## Ga-substituted wurtzite Al0.75Sc0.25N (8.33% cation-site substitution), (0001) layer under equibiaxial strain of -3%, one Al32Sc12Ga4N48 special quasi-random cell, domain-wall-free polarity inversion through the h-BN-like layered structure
DFT-LDA results
remark: not checked against measurements
ferroelectric switching barrier: 520.1 meV per formula unit
E_reversed − E_initial (dopants fixed in place): 4.8 meV per formula unit

## reaction of the silicon oxynitride model cluster Si(OSiH3)(NH2)2-NHSiH3 with aqueous OH⁻ to break the Si–N bond, 3 additional explicit water molecules, 1 M etchant, associative pathway, not the lowest path found
PBE0-D3(BJ)/SMD//B3LYP-D4 results
remark: this method missed its lab check; ωB97M-V's Si-N barriers are far below those from measured etch rates
Gibbs free energy barrier at 25 °C (largest rise from the reactants or any preceding minimum): 57.8 kJ mol⁻¹

## stack of two identically oriented 1H-WS2 monolayers with no lateral offset, +2% in-plane biaxial strain, sites labeled bottom to top, uppercase for anions and lowercase for cations
HSE06-D3(BJ) on r2SCAN+rVV10 geometries results
remark: not checked against measurements; sensitive to the layer spacing, which this method didn't relax
total energy minus that of the AbA BcB stacking sequence: 126.75 meV per unit cell

## initially bare monoclinic ZrO2(-111), after replacing 3.0 O per nm² by S, reaction O(surface) + 1/2 S2(g) → S(surface) + 1/2 O2(g), 1.33 nm² cell
r2SCAN+rVV10 results
remark: not checked against measurements
ΔEr averaged over coverage from 0 to this value: 1.50 eV

## gas-phase bond fission of TiCl2Br yielding TiCl2 + Br
ωB97M-V//ωB97X-D3(BJ) results
remark: not checked against measurements
bond cleavage energy at 0 K: 3.63 eV

## gaseous Al(allyl)2, name: bis(allyl)aluminium
ωB97M-V//ωB97X-D3(BJ) results
remark: not checked against measurements
vertical ionization potential: 6.59 eV
adiabatic IE: 5.67 eV
vertical electron affinity EA_v: 0.91 eV
AEA: 1.33 eV
first VDE of the corresponding monoanion: 1.60 eV

## amorphous InGaZnO4 of low density (5.24 g/cm³), O atom (bonded to 2 In and 1 Ga; 3.11 Å from the defect) at an O vacancy (charge 0; the missing O was bonded to 2 In and 2 Zn; nearest metals In at 1.5 Å, Zn at 2.3 Å, In at 2.3 Å, Zn at 3.3 Å and Ga at 3.4 Å)
LAK on r2SCAN geometries results
remark: such values missed their lab check; a learned potential made the glass
NQCC C_Q for ¹⁷O: 4.71 MHz

## corundum-type Ga2O3, hafnium-on-gallium substitution (HfGa), direction-averaged, q = +1, n_def = 1e20 cm⁻³, carrier-phonon scattering not included
HSE06 (partly with r2SCAN force constants) + T-matrix and Boltzmann transport results
remark: the same calculation in r2SCAN missed its lab check on dopants that give free carriers; the defect's scattering is probably a little low
κ_lat(200 K): 19.7 W m⁻¹ K⁻¹
κ_lat(400 K): 9.48 W m⁻¹ K⁻¹
κ_lat(600 K): 6.45 W m⁻¹ K⁻¹

## amorphous 4:2:3 indium-gallium-zinc oxide, O atom (bonded to 1 Ga and 3 Zn; 3.29 Å from the defect) at an O vacancy holding two H (charge +2; as one H on metal and a hydroxyl; the missing O was bonded to 3 In; nearest metals In at 2.1 Å, In at 2.5 Å, Zn at 2.8 Å, In at 2.9 Å and Zn at 3.4 Å)
LAK on r2SCAN geometries results
remark: such values missed their lab check; a learned potential made the glass
NQCC C_Q for ¹⁷O: -3.55 MHz

## splitting of chemisorbed SiICH3 into adsorbed SiCH3 and an iodine adatom on Si-terminated WSi2(112) with the tetragonal structure
rev-vdW-DF2 results
remark: the saddle is mainly another motion than the bond's breaking
Si-I bond length in the transition state (breaking bond): 2.62 Å
magnitude of the TS imaginary frequency with the slab atoms held fixed: 16 cm⁻¹
Bader charge on the adsorbate in the transition state (net): -0.09 e
zero-point energy contribution to the forward activation barrier: -0.01 eV

## equilibrium in water between reactants [SiO(OH)3]⁻ + C3H6O3 and products [Si(C3H4O3)(OH)3]⁻ + H2O, ligand, in any protonation state: L-lactate
ωB97M-V/SMD//B3LYP-D4 with 12 explicit outer waters plus a DLPNO-CCSD(T) correction found without them results
remark: not checked against measurements, and ωB97M-V/SMD's mean absolute error on binding constants is 1.8 log units
decimal logarithm of the equilibrium constant K at 25 °C: 6.2

## non-crystalline HfO2 layer over a non-crystalline In3GaZn2O8 underlayer, O atom (bonded to 1 Ga at 1.91 Å, 1 In at 2.16 Å and 1 Hf at 2.27 Å; 2.9 Å from the defect's centre; 2.1 Å into the amorphous In3GaZn2O8 from the interface) at N on O's site with added H (charge 0; 2.4 Å into the amorphous In3GaZn2O8 from the interface) in a stack
r2SCAN ΔSCF on HSE06 geometries results
remark: atoms' shifts narrowly missed their lab check; one small model of the interface; a lower structure may be missing
O 1s core-level shift relative to the same atom in the defect-free structure: 0.03 eV